We ran DD-PBE0 on HSE06 geometries on N_O in HfO2 in Pca21, orthorhombic (charge 0, spin 1/2, on the O site with 3 Hf at a mean 2.10 Å, about C1 symmetry, nucleus: O with 3 Hf at 2.03 to 2.14 Å, 2.81 Å from the atom with the most spin) (remark: the electron may be partly the host's own) and found that its isotropic ¹⁷O hyperfine constant A_iso is -9.19 MHz, its ¹⁷O dipolar hyperfine coupling T (A∥ = a_iso + 2T) is -4.08 MHz, its ¹⁷O NQCC is 1.93 MHz and its spin density integrated over the atom's Voronoi cell is 0.023 electrons. When Al_Si in HfSiO4 in I41/amd, tetragonal (charge +1, spin 1, about C2 symmetry, nucleus: O with 1 Al at 1.79 Å and 2 Hf at 2.19 to 2.36 Å, with the most spin, mean of 2 alike) is calculated with DD-PBE0 on HSE06 geometries (remark: a lower, rearranged state exists), the isotropic ¹⁷O hyperfine constant A_iso is -24.5 MHz, the ¹⁷O dipolar hyperfine coupling T (A∥ = a_iso + 2T) is -63.0 MHz, the ¹⁷O NQCC is -14.6 MHz and the spin density integrated over the atom's Voronoi cell is 0.856 electrons. When Ti_Hf in ordered Hf0.5Zr0.5O2 in Pc, monoclinic (polar orthorhombic phase, Hf and Zr in alternate (001) planes, charge -2, spin 1, about C1 symmetry, nucleus: O with 2 Zr at 2.11 to 2.18 Å, 1 Hf at 2.18 Å and 1 Ti at 2.19 Å, 2.19 Å from the atom with the most spin) is calculated with PBEsol on HSE06 geometries, the isotropic ¹⁷O hyperfine constant A_iso is 2.19 MHz, the ¹⁷O dipolar hyperfine coupling T (A∥ = a_iso + 2T) is 0.69 MHz, the ¹⁷O NQCC is -0.92 MHz and the spin density integrated over the atom's Voronoi cell is 0.029 electrons. We ran r²SCAN on HSE06 geometries on Sn on Si's site next to interstitial H in α-quartz SiO2 in P3221 (charge 0, spin 1/2, about C1 symmetry, nucleus: O with 1 Si at 1.59 Å and 1 Sn at 1.94 Å, 1.94 Å from the atom with the most spin) (remark: in a test radical the isotropic part was over 25% off the all-electron value) and found that its isotropic ¹⁷O hyperfine constant A_iso is -96.1 MHz and its ¹⁷O dipolar hyperfine coupling T (A∥ = a_iso + 2T) is -18.6 MHz. When N_O in c-In2O3 (charge +3, spin 1, about C1 symmetry, nucleus: O with 4 In at 2.15 to 2.25 Å, 2.86 Å from the atom with the most spin) is calculated with PBEsol on HSE06 geometries, the isotropic ¹⁷O hyperfine constant A_iso is -3.26 MHz, the ¹⁷O dipolar hyperfine coupling T (A∥ = a_iso + 2T) is -2.60 MHz, the ¹⁷O NQCC is -1.19 MHz and the spin density integrated over the atom's Voronoi cell is 0.041 electrons. When Mg on Ga's site in β-Ga2O3 in C2/m (charge 0, spin 1/2, on the Ga site with 6 O at a mean 2.00 Å, about C1 symmetry, nucleus: O with 3 Ga at 1.85 to 1.93 Å, 2.78 Å from the atom with the most spin) is calculated with HSE06, the isotropic ¹⁷O hyperfine constant A_iso is -4.14 MHz, the ¹⁷O dipolar hyperfine coupling T (A∥ = a_iso + 2T) is -5.23 MHz, the ¹⁷O NQCC is 6.66 MHz, the η is 0.13, the spin density integrated over the atom's Voronoi cell is 0.027 electrons and the PAW-sphere s spin population of the atom is 0.001 electrons. We ran HSE06 on Cu_Ti in anatase (TiO2) (charge 0, spin 3/2, about C2v symmetry, nucleus: O with 2 Ti at 1.92 Å and 1 Cu at 1.97 Å, 1.97 Å from the atom with the most spin) (remark: a lower, rearranged state exists) and found that its isotropic ¹⁷O hyperfine constant A_iso is -18.6 MHz, its ¹⁷O dipolar hyperfine coupling T (A∥ = a_iso + 2T) is -12.0 MHz, its spin density integrated over the atom's Voronoi cell is 0.213 electrons, its PAW-sphere s spin population of the atom is 0.008 electrons and its PAW-sphere p spin population of the atom is 0.181 electrons. We ran DD-PBE0 on HSE06 geometries on Cu_Al in sapphire (Al2O3) (charge -1, spin 1/2, about C1 symmetry, nucleus: O with 3 Al at 1.83 to 1.94 Å and 1 Cu at 1.92 Å, 1.92 Å from the atom with the most spin, mean of 2 alike) and found that its isotropic ¹⁷O hyperfine constant A_iso is -41.7 MHz, its ¹⁷O dipolar hyperfine coupling T (A∥ = a_iso + 2T) is -11.3 MHz, its ¹⁷O NQCC is 2.35 MHz and its spin density integrated over the atom's Voronoi cell is 0.058 electrons. We ran PBEsol on HSE06 geometries on the Si_Ga-Zn_Ga complex in InGaZnO4 in P2/m, monoclinic (Ga and Zn ordered in rows, charge +1, spin 1/2, about C1 symmetry, nucleus: O with 1 Ga at 1.94 Å and 2 Zn at 2.06 to 2.15 Å, with the most spin) and found that its isotropic ¹⁷O hyperfine constant A_iso is -20.8 MHz, its ¹⁷O dipolar hyperfine coupling T (A∥ = a_iso + 2T) is -63.1 MHz, its ¹⁷O NQCC is -4.13 MHz and its spin density integrated over the atom's Voronoi cell is 0.421 electrons. We ran r²SCAN on HSE06 geometries on the N_O-H_i complex in rutile SnO2 (charge +1, spin 1/2, about Cs symmetry, nucleus: O with 3 Sn at 2.07 to 2.09 Å and 1 H at 2.32 Å, 2.92 Å from the atom with the most spin, mean of 2 alike) (remark: a lower, rearranged state exists; in a test radical the isotropic part was over 25% off the all-electron value) and found that its isotropic ¹⁷O hyperfine constant A_iso is -3.47 MHz and its ¹⁷O dipolar hyperfine coupling T (A∥ = a_iso + 2T) is -3.13 MHz. When the V_Mg-H_i complex in B1 MgO (charge +1, spin 1, about Cs symmetry, nucleus: O with 6 Mg at 2.08 to 2.14 Å, 2.94 Å from the atom with the most spin, mean of 4 alike) is calculated with r²SCAN on HSE06 geometries (remark: HSE06, which gave the structure, may spread the hole too far; in a test radical the isotropic part was over 25% off the all-electron value), the isotropic ¹⁷O hyperfine constant A_iso is -1.93 MHz and the ¹⁷O dipolar hyperfine coupling T (A∥ = a_iso + 2T) is -3.04 MHz. When a vacancy of Ge in α-quartz GeO2 in P3121 (charge -1, spin 1/2, about C1 symmetry, nucleus: O with 2 Ge at 1.73 to 1.91 Å, part of the defect, 3.87 Å from the atom with the most spin) is calculated with r²SCAN on HSE06 geometries (remark: this charge is never the stable one; in a test radical the isotropic part was over 25% off the all-electron value), the isotropic ¹⁷O hyperfine constant A_iso is 0.03 MHz and the ¹⁷O dipolar hyperfine coupling T (A∥ = a_iso + 2T) is -0.15 MHz. When the Mg_Zn-V_Zn complex in wurtzite ZnO (charge +1, spin 3/2, about Cs symmetry, nucleus: O with 2 Zn at 1.91 Å and 1 Mg at 1.92 Å, 3.44 Å from the atom with the most spin) is calculated with HSE06, the isotropic ¹⁷O hyperfine constant A_iso is -6.85 MHz, the ¹⁷O dipolar hyperfine coupling T (A∥ = a_iso + 2T) is -6.22 MHz, the ¹⁷O NQCC is 2.28 MHz, the η is 0.55, the spin density integrated over the atom's Voronoi cell is 0.127 electrons and the PAW-sphere s spin population of the atom is 0.004 electrons. We ran DD-PBE0 on HSE06 geometries on V_Y in C-type Y2O3 (charge +1, spin 1, on the Y site with 6 O at a mean 2.28 Å, about C1 symmetry, nucleus: O with 3 Y at 2.15 to 2.23 Å, 3.14 Å from the atom with the most spin) (remark: the state is in doubt) and found that its isotropic ¹⁷O hyperfine constant A_iso is -3.12 MHz, its ¹⁷O dipolar hyperfine coupling T (A∥ = a_iso + 2T) is -3.64 MHz and its spin density integrated over the atom's Voronoi cell is 0.042 electrons. We ran HSE06 on C_i in monoclinic ZrO2 in P21/c, monoclinic (charge +3, spin 1/2, about C1 symmetry, nucleus: O with 1 C at 1.35 Å and 3 Zr at 2.25 to 2.43 Å, 1.35 Å from the atom with the most spin) (remark: this charge is never the stable one) and found that its isotropic ¹⁷O hyperfine constant A_iso is -26.3 MHz, its ¹⁷O dipolar hyperfine coupling T (A∥ = a_iso + 2T) is -17.0 MHz, its ¹⁷O NQCC is -7.74 MHz, its η is 0.41, its spin density integrated over the atom's Voronoi cell is 0.094 electrons and its PAW-sphere s spin population of the atom is 0.003 electrons. We ran PBEsol on HSE06 geometries on O_C in diamond (C) (charge +1, spin 1/2, about C3v symmetry, nucleus: O with 3 C at 1.53 Å, part of the defect, 2.11 Å from the atom with the most spin) and found that its isotropic ¹⁷O hyperfine constant A_iso is -261 MHz, its ¹⁷O dipolar hyperfine coupling T (A∥ = a_iso + 2T) is -9.92 MHz, its ¹⁷O NQCC is 12.0 MHz and its spin density integrated over the atom's Voronoi cell is 0.089 electrons.